The (Zr$_{\mathrm{Al}}$–Si$_{\mathrm{Al}}$) defect complex in AlN (q = 0, point group C1) was studied in r²SCAN, where its bond length Si-N (the shortest at the defect) equals 1.702 Å and its net spin moment equals 2 μB.